4H-SiC(000-1), with one H on each top C atom, after adsorbing 6.1 H per nm², removal of one surface atom as CH4(g), 0.98 nm² cell | HSE06//r2SCAN+rVV10 (remark: not checked against measurements; a rebuilt layer, which a real surface needn't reach; an upper bound; on the hexagonally stacked one of this polytype's two terraces) | removal energy (at the easiest site found, with any ligands taken from the surface): 3.53 eV
initially clean Ge(100)-p(2×2) with buckled dimers after adsorption of 6.3 HCl molecules per nm², removal of one surface atom as GeCl2(g), 1.28 nm² surface cell | RPBE//r2SCAN+rVV10 (remark: not checked against measurements; a rebuilt layer, which a real surface needn't reach; an upper bound) | removal energy (at the easiest site found, with any ligands taken from the surface): 0.73 eV
Si(100)-(2×1), with one Br on each dimer atom, after replacing 6.8 Br per nm² by F, removal of one surface atom as SiF(g), 1.18 nm² cell | HSE06//r2SCAN+rVV10 (remark: not checked against measurements; an upper bound) | removal energy (at the easiest site found, with any ligands taken from the surface): 5.99 eV
diamond(111), with one H on each top C atom, after adsorbing 9.1 O per nm², removal of one surface atom as C(g), 0.88 nm² surface cell | r2SCAN+rVV10 (remark: not checked against measurements; an upper bound) | removal energy (at the easiest site found, with any ligands taken from the surface): 12.18 eV